crystal & symmetry & functional & energy difference ΔE with respect to the Pban phase [meV per atom] \\
\hline
ordered Hf$_{0.5}$Zr$_{0.5}$O$_2$ & I4$_1$/a & PBE & 0.060 \\